Task: estimate the PBE+U result for Sr3Fe2VO8 (space group P1).
Answer: ΔE_f -2.6 eV atom⁻¹

Q: What does SevenNet-0 (machine-learned potential) give for Hf2Ti3VN6 (space group Cm)?
A: The ΔE_f is -1.6 eV atom⁻¹.

Task: estimate the RPBE result for TaVS5 (space group Pm) (remark: doubtful: it includes the strain energy of another functional's geometry).
Answer: ΔE_f -0.3 eV atom⁻¹

In the lab, RuSi (phase not stated) shows a formation enthalpy of -15.9 kcal/mol, or -0.345 eV/atom (298 K).
Q: What does AM05 give for RuSi (space group F-43m)?
A: The ΔE_f is 0.4 eV atom⁻¹.

Q: What does LDA give for In2Al4P3As3 (space group Cm) (remark: doubtful: it includes the strain energy of another functional's geometry)?
A: The ΔE_f is -0.4 eV atom⁻¹.

Task: estimate the LDA result for IrAsS (space group Pmn2_1).
Answer: ΔE_f -0.7 eV atom⁻¹

Q: What does LDA give for WSSe (space group P-3m1)?
A: The ΔE_f is -0.8 eV atom⁻¹.

Task: estimate the r2SCAN+D3(BJ) result for Sb2S2Te (space group I41md).
Answer: ΔE_f -0.1 eV atom⁻¹

Task: estimate the r2SCAN+D4 result for In2Ga2SSe3 (space group P3m1) (remark: doubtful: it includes the strain energy of another functional's geometry).
Answer: ΔE_f -0.7 eV atom⁻¹

Q: What does SevenNet-l3i5 (machine-learned potential) give for Ba2SrTi3O9 (space group Pmm2)?
A: The ΔE_f is -3.1 eV atom⁻¹.

Q: What does PBEsol give for PtCu4Al2 (space group R3m)?
A: The ΔE_f is -0.1 eV atom⁻¹.

Q: What does PET-OMAD-S (machine-learned potential) give for GaScIn2N4 (space group Cm)?
A: The ΔE_f is -0.4 eV atom⁻¹.

As measured, WSi2 (I4/mmm) has a formation enthalpy of -91.8 kJ/mol.
Q: What does r2SCAN give for tetragonal WSi2 (remark: doubtful: it includes the strain energy of another functional's geometry)?
A: The ΔE_f is -0.3 eV atom⁻¹.

Task: estimate the r2SCAN result for ScPO4 (space group I-4).
Answer: ΔE_f -3.0 eV atom⁻¹

Q: What does LDA give for Sr2ZrPbO6 (space group P4/mmm) (remark: doubtful: it includes the strain energy of another functional's geometry)?
A: The ΔE_f is -2.8 eV atom⁻¹.

Q: What does PBE+D3(BJ) give for NbW3S3Se5 (space group Cm)?
A: The ΔE_f is -0.8 eV atom⁻¹.

Task: estimate the PBE result for InBPSb (space group Pmm2).
Answer: ΔE_f 0.2 eV atom⁻¹

Task: estimate the PBEsol+D3(BJ) result for Ca3SeTe2 (space group P-6m2).
Answer: ΔE_f -1.7 eV atom⁻¹

Task: estimate the PET-OMat-S (machine-learned potential) result for WMoTe4 (space group Pmn21) (remark: doubtful: it includes the strain energy of another functional's geometry).
Answer: ΔE_f -0.2 eV atom⁻¹

Task: estimate the r2SCAN result for MgCdSn8Se10 (space group P3m1).
Answer: ΔE_f -0.4 eV atom⁻¹

Task: estimate the SevenNet-l3i5 (machine-learned potential) result for Mn2CoPt (space group P4/mmm).
Answer: ΔE_f -0.2 eV atom⁻¹

Task: estimate the WC result for Sr3HfMoO7 (space group I4mm) (remark: doubtful: it includes the strain energy of another functional's geometry).
Answer: ΔE_f -2.9 eV atom⁻¹

Task: estimate the PBE+D3(BJ) result for CuAlO2 (space group P4/mmm).
Answer: ΔE_f -1.3 eV atom⁻¹

Task: estimate the SevenNet-l3i5 (machine-learned potential) result for TiNbN2 (space group P4/mmm).
Answer: ΔE_f -1.3 eV atom⁻¹